Computed values

| formula | space group | theory | remark | top optical phonon [cm-1] |
|---|---|---|---|---|
| FeCoNi2 | #99 | DFT-PBEsol | without LO-TO splitting | 287 |
| AlBAsSb | #160 | SevenNet-0 (machine-learned potential) | doubtful: it relaxed to a cell whose proportions differ from the given one's by over 8%; without LO-TO splitting | 567 |
| ordered PtGe0.5Si0.5 | #26 | DFT (LDA) | without LO-TO splitting | 389 |
| Hf2Nb3 | #69 | PET-MAD-S 1.6 (machine-learned potential) | without LO-TO splitting | 176 |
| BaCd2CTe | #156 | PET-MAD-S 1.6 (machine-learned potential) | without LO-TO splitting | 430 |
| In2AlPSb2 | #156 | DFT-PBEsol | without LO-TO splitting | 317 |
| RuNiAl3 | I4mm | SevenNet-l3i5 (machine-learned potential) | without LO-TO splitting | 411 |
| Sr2SnBiP2 | P4mm | DFT-PBE | without LO-TO splitting | 326 |